Simulation summary

r2SCAN gives an In atom (neighbours O at 2.07, 2.10, 2.10, 2.16 and 2.44 Å; nearest metal In at 3.13 Å; 3.77 Å from the defect) at interstitial H (charge +1; as a hydroxyl; nearest metals Ga at 2.6 Å, Zn at 2.7 Å, In at 2.7 Å, In at 3.0 Å and In at 3.0 Å) in amorphous InGaZnO4 (cooled at 270 K/ps) (remark: not checked against measurements; a learned potential made the glass; includes a lasting rearrangement of the glass; without the cell's charged background, about 0.2 eV higher per unit of positive charge; with the core hole its sign may differ) an initial-state In 1s binding-energy shift (relative to its element's mean in the defect-free film) of 0.21 eV and an initial-state In 1s binding-energy shift (relative to the same atom without the defect) of -0.29 eV.